According to DFT-r2SCAN, an interstitial hydrogen atom adjacent to an interstitial fluorine atom in baddeleyite-type HfO₂ (charge +1, C1 symmetry, atom: the defect's H, with 1 O and 1 Hf as neighbours) has a bond angle O-H-Hf of 66 degrees, a distance H···O (to the nearest acceptor that the O-H faces) of 1.85 Å, a distance O···O (to the nearest acceptor that the O-H faces) of 2.5 Å and an angle O-H···O (to the nearest acceptor that the O-H faces) of 122 degrees.